First-principles data

* triclinic CrMo6TiN8 [P-1]: r2SCAN average DOS within approximately ±0.4 eV of the Fermi level 0.390 states/eV per atom
* monoclinic InNaK2I4 [P2/m], substitutional Br on the I site (next to 1 In, 3 K and 2 Na), doped with 12.5% bromine: r2SCAN0+SOC calculated largest gap near E_F 4.249 eV, calculated HOMO-LUMO energy gap ΔE_HL 4.249 eV
* CaGe3S4 [Pm], Al substituting for Ge (site 1 of 3), 8.33% Al: RS-DDH (remark: doubtful) total magnetization of the cell 0.000 μB, largest on-site spin moment 0.000 μB
* (100)-oriented orthorhombic GaInPSb surface [Pmm2], film 10.5 angstroms in thickness: sX-LDA EA 4.2 eV
* (100)-oriented tetragonal CuPd2Sc surface [I4/mmm], film 10.1 angstroms in thickness: LDA (remark: doubtful: it includes the strain energy of another functional's geometry) surface energy per unit area 2.0 J/m2
* (10-10)-oriented trigonal GaSiO3 surface [P-31m], film 8.1 angstroms in thickness: HSE06 calculated min. direct gap 4.570 eV
* (100)-oriented tetragonal CoRuScP2 surface [I-4m2], film 3.8 angstroms in thickness: MS0 (remark: doubtful) average DOS within approximately ±0.2 eV of the Fermi level 0.388 states/eV per atom
* hexagonal CrMoW2N4 [P-6m2]: PBEsol lowest optical-branch frequency at the BZ center (negative for an imaginary mode) 80.31 cm^-1
* orthorhombic ordered Be2Hf0.75Zr0.25 [Fmmm]: PBEsol V/N 13 Å³ per atom
* tetragonal NiCuYBaO5 [P4mm]: r2SCAN lattice constant a 3.837 Å, lattice constant c 7.419 Å
* Sc2S3 [Fddd]: HISS calculated largest gap near E_F 2.490 eV, calculated HOMO-LUMO energy gap ΔE_HL 2.490 eV [experimental value: band gap = 2.78 eV]
* AlNiLaMg, thin film exposing the (110) face, ~8 Å thick, indexed on the ordered crystal's axes: HSE06 average DOS within approximately ±0.2 eV of the Fermi level 0.495 states/eV per atom
* BaCa2Mg [P4/mmm], Zn substituting for Mg, 1 in 8: HSE06 average DOS within approximately ±0.4 eV of the Fermi level 0.993 states/eV per atom
* tetragonal ordered In0.25Ga0.75P [P-4m2], neutral Ga on the In site, 32-atom supercell, referenced to the pure elements: AM05 (remark: doubtful: it includes the strain energy of another functional's geometry) defect formation energy -0.5 eV
* tetragonal GaAgMg2S4 [I-42m]: LAK orientationally averaged effective hole mass (harmonic average) 2.142 m₀
* (10-10)-oriented trigonal AlZnNi4Zr2 surface [P-3m1], film 14.1 angstroms in thickness: HSE06 vacuum work function 3.7 eV
* AgAu2VSe4 [P-42m]: PBEsol ΔH_f -0.2 eV atom⁻¹
* monoclinic CdMgSn2Pb2Se6 [C2]: HSE06 average distance between Cd and its 6 nearest neighbours 2.930 Å, average distance between Mg and its 6 nearest neighbours 2.814 Å
* ScAlGe [P4/nmm], Ta substituting for Sc, 1 in 8: HSE06 substitution energy 1.2 eV
* monoclinic Ga3In3N5As [Cm]: r2SCAN lattice constant a 13.12 Å, unit-cell parameter b 3.447 Å, lattice constant c 8.412 Å, mass per unit volume 6.369 g/cc, mean nearest-neighbour distance 2.067 Å, lattice parameter β (conventional cell) 106.8 °
* Co, thin film exposing the (0001) face, thickness t ≈ 10 Å: MS1 average DOS within approximately ±0.2 eV of the Fermi level 0.730 states/eV per atom, degree of spin polarisation around E_F -60.70 %, largest on-site spin moment 1.818 μB
* Hf2ZrIr9 [P4/mmm], Ta substituting for Hf, 1 in 4: HSE06 average DOS within approximately ±0.4 eV of the Fermi level 0.445 states/eV per atom
* Bi2NiF8, neutral vacancy on the F sublattice (next to 1 Ni) in a sheet, calculated in a cell of 33 atoms: r2SCAN (remark: doubtful) ionization potential (IP) 5.4 eV
* orthorhombic AuIrLa3 [Cmcm]: HSEsol calculated band gap 0.0 eV